First-principles data

A P atom (bonded to 3 Cl, and to 2 Si of the surface) of intact adsorbed PCl3 on NiSi(010) (clean surface, Pnma indexing, b = shortest axis) (θ = 0.89 nm⁻²) was studied in r2SCAN ΔSCF on r2SCAN+rVV10 geometries (remark: not checked against measurements; the thin slab distorts; the surface is metastable, as it has a lower form; at best metastable, as a reacted form is lower), where its core-level P 2p3/2 binding-energy shift (relative to P bonded to 3 Cl in gaseous PCl3, after adding the adsorbate-free surface's work function) equals -4.17 eV, its initial-state part of the P 2p3/2 shift (relative to P bonded to 3 Cl in gaseous PCl3, after adding the adsorbate-free surface's work function) equals -0.57 eV and its final-state (screening) part of the P 2p3/2 shift (relative to P bonded to 3 Cl in gaseous PCl3, after adding the adsorbate-free surface's work function) equals -3.60 eV.

A P atom (bonded to 3 H, and to Ga of the surface) of intact adsorbed PH3 on clean In0.5Ga0.5As(110) surface (θ = 0.69 nm⁻²) was studied in r2SCAN ΔSCF on r2SCAN+rVV10 geometries (remark: not checked against measurements; the alloy is an ordered stand-in), where its core-level P 2p3/2 binding-energy shift (relative to P bonded to 3 H in gaseous PH3) equals -0.80 eV, its initial-state part of the P 2p3/2 shift (relative to P bonded to 3 H in gaseous PH3) equals 1.85 eV and its final-state (screening) part of the P 2p3/2 shift (relative to P bonded to 3 H in gaseous PH3) equals -2.65 eV.